Computed values

| formula | symmetry | theory | energy of mixing from Al2SSe2 and Al2STe2 in the Imm2 structure [meV/atom] |
|---|---|---|---|
| ordered Al2STe1.5Se0.5 | P1 | SCAN+rVV10 | 10.32 |